DFT results

Fe-Mo-Co compound FeMoCo16 (space group C2/m, no. 12) / r²SCAN / average DOS within approximately ±0.4 eV of the Fermi level 0.850 states/eV per atom / spin polarization around the Fermi energy -46.23 % / largest single-site spin moment (m_max) 2.990 μB
C3H3BrN2O3 (space group P2_1/m, no. 11), under 4 GPa pressure / r2SCAN+rVV10 / theoretical lowest direct band-gap energy E_dir 2.932 eV
Au2InSb (space group Pm) / TM / average DOS within approximately ±0.4 eV of the Fermi level 0.408 states/eV per atom
Mn6S3SeTe2 (space group Cm, no. 8) / PBEsol / average DOS within approximately ±0.4 eV of the Fermi level 0.635 states/eV per atom / spin polarization around the Fermi energy -56.99 % / largest single-site spin moment (m_max) 4.135 μB